Computed values

r²SCAN-D4//ωB97X-D3(BJ) predicts that the gas-phase dissociative electron attachment e⁻ + SnCl2(NMe2) → SnCl(NMe2)⁻ + Cl (remark: not checked against measurements) has a thermochemical threshold energy at 0 K of 1.54 eV.

r²SCAN-D4/SMD//B3LYP-D4 gives Hf–N bond breaking by HF(aq) aided by H₃O⁺(aq) at an oxidized hafnium nitride surface (cluster model: Hf(OH)₃-NH₂) (3 extra explicit H2O, [preassociated etchant] = 1 M, via initial coordination of the entering group to the metal) (remark: this method missed its lab check; includes the metal's uptake of water; the metal may hold too few waters) a Gibbs energy of the reactant complex relative to the separated reactants (25 °C) of -167.9 kJ/mol, a Gibbs energy of the first transition state relative to the separated reactants (Hf-F forms, 25 °C) of -129.1 kJ/mol, a Gibbs energy of the intermediate relative to the separated reactants (with the bond whole and a new group other than water on the metal, 25 °C) of -195.5 kJ/mol, a Gibbs energy of the second transition state relative to the separated reactants (Hf-N breaks, 25 °C) of -145.2 kJ/mol and a Gibbs energy of the product complex relative to the separated reactants (25 °C) of -209.1 kJ/mol.

rev-vdW-DF2 gives the band of the N-H stretch of NH bonded to N and two Ru (one mode per cell) at the reacting site after the step N2H4 → NHNH2* + H* (N2H4 dissociates at a bond to H) on Ru(0001) (clean) (supercell cross-section 1.0 nm²) (remark: not checked against measurements; the product may have lower forms) an infrared intensity (per cell, field normal to the surface) of 1.3 km/mol.

r²SCAN+rVV10 gives the reaction O-Hf(NEtMe)3* + H2S → O-Hf(NEtMe)2(SH)* + HNEtMe (co-reactant's ligand exchange; following O-H* + Hf(NEtMe)4 → O-Hf(NEtMe)3* + HNEtMe; the grafted Hf is bonded to one O and one OH of the surface) on α-cristobalite SiO2(101) with 4.9 single silanols per nm² (1.63 nm² cell) (remark: the saddle may be that of another motion) a zero-point correction to the activation barrier (from the adsorbed state) of 0.05 eV and a zero-point correction to the transition-state energy (relative to the separated reactants) of 0.13 eV.

rev-vdW-DF2 predicts that CO2 adsorbed on Sc/Si-terminated ScSi(010) (axes c < a < b) (remark: this method missed its lab check; the program warned about an electronic state) has an adsorption energy (negative if bound) of -2.30 eV and a formation energy (against H2O(g), CH4(g) and H2(g)) of -0.32 eV.

LAK on r²SCAN geometries predicts that an In atom (bonded to 6 O; 3.92 Å from the defect) at interstitial H (charge -1; as H on metal; nearest metals In at 1.9 Å, In at 2.0 Å, Zn at 3.1 Å, Zn at 3.2 Å and In at 3.3 Å) in non-crystalline In–Ga–Zn oxide with [In]:[Ga]:[Zn] = 2:1:2 (remark: such values missed their lab check, which had only other elements; a learned potential made the glass; the structure isn't a minimum in HSE06; usually not the lowest form at this charge; the sign means little, as η is near 1) has a quadrupole coupling C_Q of ¹¹⁵In of -150 MHz.

HSE06 predicts that Ba2Cd3Bi4 (Cmce) (r2SCAN structure, axes a < c < b) (remark: without dispersion, so weakly bound layers or chains may lie too far apart) has a mean Fermi velocity of 7.05 ×10⁵ m/s.

ωB97M-V/SMD//B3LYP-D4 predicts that the SiF-NH + OH⁻ reaction (aq, Si–N cleavage, corner site of the Si₄(NH)₆ cage model of silicon nitride, other corners bearing H) (extra explicit waters: 3, etchant: 1 M, mechanism: associative) (remark: this method missed its lab check) has a Gibbs energy of the product complex relative to the separated reactants (25 °C) of -113.0 kJ/mol.